{"formula": "bcc K", "xc": "revTPSS", "lattice constant a [Å]": 5.320, "lab value": "a = 5.334 Å (bcc, 293 K)"}